{"compound": "low-density amorphous InGaZnO₄ (4.75 g/cm³)", "system": "O atom (bonded to 2 In and 1 Zn at 1.94 to 2.08 Å), pristine, quenched model 8", "method": "LAK on r²SCAN geometries", "remark": "such values missed their lab check; a learned potential made the glass", "quadrupole coupling C_Q of ¹⁷O [MHz]": 4.57}